Computed values

RbBiS2 [R3m]
functional: GGA-PBEsol
E_f: -0.79 eV atom⁻¹

BeRuTi2 [P4/mmm]
functional: GGA-PBEsol
mass per unit volume: 6.341 g/cm^3
average nearest-neighbor distance ⟨dNN⟩: 2.597 Å
Be–neighbour distance averaged over the 8 closest atoms: 2.597 Å
Ru–neighbour distance averaged over the 8 closest atoms: 2.597 Å

Lu3Ni2Au [P4/mmm]
functional: HISS
bulk modulus B: 98 GPa

In5P2Bi3 [I-4m2]
functional: r²SCAN
remark: without LO-TO splitting
highest-frequency Γ mode without LO–TO splitting: 277 1/cm

Ca3W2N6 [I4/mmm]
functional: optB88-vdW
D(E) averaged from about 0.4 eV below to about 0.4 eV above EF: 0.091 states/eV per atom

Pt7Ga [Fm-3m]
functional: r2SCAN+SOC
volume per atom: 15.1 Å³/atom

K2CaPbO4 [P2/m]
functional: HSE
E_f: -1.65 eV atom⁻¹

ordered InP0.8Sb0.2 [Imm2], -3.6% biaxial strain in (100), no Poisson relaxation
functional: HISS+SOC
theoretical band gap: 1.55 eV

Al2Ga2TiO8 [C2/m]
functional: GGA-PBEsol
bulk modulus B: 171 GPa

Al3B2As4Sb [R3m]
functional: r²SCAN
a-axis length: 3.837 Å
lattice constant c: 47.93 Å
mass per unit volume: 4.272 g/cm^3
average nearest-neighbor distance ⟨dNN⟩: 2.274 Å

Ru2PdSi2 [P4/mbm]
functional: GGA-PBEsol
lowest q = 0 optical phonon frequency ν_opt (minus sign if imaginary): 73.93 1/cm

MgScZr2N [P4/mmm]
functional: r²SCAN
basal-plane ρe-ph at 300 K: 27.43 micro-ohm cm
phonon-limited resistivity along the c axis at 300 K: 20.46 micro-ohm cm
e-ph coupling constant: 0.291
electronic mean free path at T = 300 K: 7.314 nm